| Formula | System | Method | Remark | Result |
|---|---|---|---|---|
| (Mg, Ta)-codoped w-AlN with Mg on 25% and Ta on 12.5% of cation sites | (0001) film, in-plane biaxial strain +3%, a single quasi-random Al₃₀Mg₁₂Ta₆N₄₈ configuration, best (lowest) unconstrained path found for reversing P in 48 f.u. | r²SCAN | not checked against measurements | polarization reversal barrier 46.7 meV per formula unit |
| wurtzite-type Al₀.₆₇Sc₀.₃₃N containing Ti at 12.5% of cation sites and charge-balancing cation vacancies at 4.17% of cation sites | cell relaxed to zero stress, single Al₂₄Sc₁₆Ti₆N₄₈ SQS, lowest-energy polarization inversion path found with no imposed uniformity, 48 f.u. | HSE06 on r²SCAN+rVV10 geometries | not checked against measurements; the saddle is unconfirmed | polarization reversal barrier 10.7 meV per formula unit |
| (Li, Ga)-codoped w-ZnO with Li on 8.33% and Ga on 8.33% of cation sites | stress-free, one Zn₄₀Li₄Ga₄O₄₈ SQS, homogeneous ferroelectric reversal along the path through the layered-hexagonal nonpolar reference | GGA-PBEsol | not checked against measurements | polarization reversal barrier 84.2 meV per formula unit; relative energy of the reversed state (initial state = 0, dopants not redistributed) 0.5 meV per formula unit; half the switched polarization along c 85.1 μC/cm² |
| Pca2₁ ZrO₂ with Ga on 3.12% and Nb on 3.12% of the cation sites | fully relaxed, one Zr₃₀GaNbO₆₄ SQS, uniform switching through the tetragonal P4_2/nmc structure | r²SCAN | not checked against measurements | polarization reversal barrier 25.2 meV per formula unit; relative energy of the reversed state (initial state = 0, dopants not redistributed) 0.0 meV per formula unit; half the switched polarization along c 48.8 μC/cm² |
| polar orthorhombic (Pca21) HfO2 with Y on 3.12% of the cation sites and F on 1.56% of the anion sites | stress-free, one quasi-random Hf31YO63F cell, uniform polarization reversal with the polar and spacer layers swapping roles | GGA-PBEsol | not checked against measurements; another path to the same state is lower | polarization reversal barrier 93.6 meV per formula unit |
| polar orthorhombic (Pca21) ZrO2 with Sc on 6.25% of the cation sites and compensating vacancies on 1.56% of the O sites | (111) film at +2% biaxial strain, one quasi-random Zr30Sc2O63 cell, uniform polarization reversal with oxygen crossing the cation planes, through Pbcm | r²SCAN+rVV10 | not checked against measurements | polarization reversal barrier 147.2 meV per formula unit; relative energy of the reversed state (initial state = 0, dopants not redistributed) -3.1 meV per formula unit; half the switched polarization along c 70.3 μC/cm²; out-of-plane spontaneous polarization 39.9 μC/cm² |
| wurtzite AlN | (0001) film at +1% biaxial strain, lowest unconstrained path found for polarization reversal in 48 formula units | r²SCAN | not checked against measurements | polarization reversal barrier 88.4 meV per formula unit |
| wurtzite Al0.75Sc0.25N with Y on 16.7% of the cation sites | (0001) film at +1% biaxial strain, one quasi-random Al28Sc12Y8N48 cell, lowest unconstrained path found for polarization reversal in 48 formula units | LDA | not checked against measurements | polarization reversal barrier 39.6 meV per formula unit |
| Pca2₁ HfO₂:N (3.12% anion-site substitution, 1.56% of O sites vacant for charge compensation) | zero stress, Hf₃₂O₆₁N₂ supercell, homogeneous switching with the polar and spacer layers exchanging roles | GGA-PBEsol | not checked against measurements; another path to the same state is lower | polarization reversal barrier 111.4 meV per formula unit |
| Pca2₁ HfO₂ with 12.5% Bi on cation sites, compensated by vacancies on 3.12% of O sites | stress-free, one SQS (Hf₂₈Bi₄O₆₂), homogeneous switching, polar layers become spacers and spacers become polar | GGA-PBEsol | not checked against measurements | polarization reversal barrier 37.5 meV per formula unit; relative energy of the reversed state (initial state = 0, dopants not redistributed) 23.2 meV per formula unit; half the switched polarization along c 40.8 μC/cm² |
| polar orthorhombic (space group No. 29) ZrO₂ with Ge on 6.25% of cation sites, the dopants arranged to fill adjacent cation planes normal to c in turn | crossing pathway (O through the cation planes, via Pbcm), uniform ferroelectric switching in a Zr₃₀Ge₂O₆₄ supercell at zero stress | r²SCAN+rVV10 | not checked against measurements | polarization reversal barrier 147.0 meV per formula unit; relative energy of the reversed state (initial state = 0, dopants not redistributed) 0.0 meV per formula unit; half the switched polarization along c 78.1 μC/cm² |
| w-Al₀.₆₇Sc₀.₃₃N:B with B at 8.33% of cation sites | (0001) film, in-plane biaxial strain -1%, a single quasi-random Al₂₈Sc₁₆B₄N₄₈ configuration, best (lowest) unconstrained path found for reversing P in 48 f.u. | r²SCAN | not checked against measurements | polarization reversal barrier 48.9 meV per formula unit |
| polar orthorhombic (Pca2_1) Hf₀.₅Zr₀.₅O₂, Gd on 6.25% of cation sites, Ce on 3.12% of cation sites, compensating O vacancies on 1.56% of O sites | fully relaxed, one Zr₁₅Hf₁₄Gd₂CeO₆₃ SQS, uniform switching through the tetragonal P4_2/nmc structure | LDA | not checked against measurements | polarization reversal barrier 38.7 meV per formula unit; relative energy of the reversed state (initial state = 0, dopants not redistributed) 27.6 meV per formula unit; half the switched polarization along c 47.8 μC/cm² |
| Si-alloyed polar Pca2₁ HfO₂ with Si on 6.25% of cation sites | Hf₃₀Si₂O₆₄ SQS (one configuration), (111) film strained biaxially by -1%, collective polarization reversal, o-t-o path | r²SCAN+rVV10 | not checked against measurements; the tetragonal structure is distorted | polarization reversal barrier 28.1 meV per formula unit; relative energy of the reversed state (initial state = 0, dopants not redistributed) 11.4 meV per formula unit; half the switched polarization along c 40.3 μC/cm²; out-of-plane spontaneous polarization 23.9 μC/cm² |
| polar Pca2₁ orthorhombic HfO₂ | (011) film, biaxial strain ε = +3%, uniform switching, spacer layer becoming polar and polar layer becoming spacer | r²SCAN+rVV10 | not checked against measurements | polarization reversal barrier 53.6 meV per formula unit; half the switched polarization along c 43.8 μC/cm²; out-of-plane spontaneous polarization 30.0 μC/cm² |
| Pca2₁ ZrO₂ with 3.12% Ca on cation sites, compensated by vacancies on 1.56% of O sites | (001) thin film, in-plane biaxial strain +1%, one Zr₃₁CaO₆₃ quasirandom supercell, homogeneous ferroelectric switching along the polar/spacer layer-exchange path | LDA | not checked against measurements | polarization reversal barrier 40.5 meV per formula unit; relative energy of the reversed state (initial state = 0, dopants not redistributed) 17.0 meV per formula unit; half the switched polarization along c 49.1 μC/cm² |